According to GGA-PBEsol, B randomly substituted for Si in CoSi₂ (Fm3̄m, #225) (12.1 per 100 lattice sites, or 18% of the Si sites) (remark: many defects may have changed form on relaxing) has a volumetric mass density of 5.19 g/cm3 and a volumetric strain with respect to the ideal crystal with an equal number of sites (error bar of at least 0.5 percentage points) of -7.2 %.